Calculated properties

With r2SCAN meta-GGA, we obtain for a N-for-O substitution in scheelite-type sodium perrhenate (12.5% N) a net spin moment of the cell of 1 μB.
Calculations on a neutral O vacancy (site 4 of 4) in LiNiP2O7 [C2, monoclinic] (33-atom cell) with HSE06 hybrid DFT yield a net spin moment of the cell of 5 μB and a largest spin moment on one atom of 1.708 μB.
With DFT-LDA, we obtain for a neutral As vacancy in ordered GaAs0.25P0.75 [P-43m, cubic] (32-atom cell) (remark: doubtful) a net spin moment of the cell of 0.000 μB and a largest spin moment on one atom of 0.000 μB.
Calculations on a N-for-O substitution (site 3 of 4) in ordered YTa0.5Nb0.5O4 [P2, monoclinic] (6.25% N) with DFT (PBEsol) yield a net spin moment of the cell of 1 μB and a largest spin moment on one atom of 0.453 μB.